- wollastonite-type calcium metagermanate, +1.6% equibiaxial strain in (001): r2SCAN electron effective mass m* 0.45 m0
- N1 O2 Y1 Zr1 (space group I212121, #24), under 12 GPa: HSE06 electron effective mass m* 0.54 m0
- Lu2Al3P3S3 (space group Pmm2): AM05 electron effective mass m* 0.41 m0
- GaAl4PAs4 (space group R3m): HLE17 electron effective mass m* 0.13 m0
- C20H8N2S4 (space group P21, #4), under 6 GPa: HSE06+D3(BJ) electron effective mass m* 4.67 m0
- Bi1 O6 Pb1 Sb1 Sr1 (space group F-43m, #216): vdW-DF-cx electron effective mass m* 0.28 m0
- Hf2 O8 Si1 Ti1 (space group P2/m, #10): PBEsol (remark: doubtful) electron effective mass m* 1.22 m0
- C14H18Br2At2N2 (space group P-1, #2), under 3 GPa: r2SCAN (remark: doubtful) electron effective mass m* 4.11 m0